Computed values

HSEsol run on Co2V3 (space group C2/c) finished: density of states within about 0.2 eV of the Fermi energy = 0.663 states/eV per atom